First-principles data

compound & symmetry & method & largest spin moment within a sphere [μB] \\
\hline
Bi$_{2}$MnRhO$_{8}$ (bismuth manganese rhodium oxide) & No. 65 & r2SCAN & 2.72 \\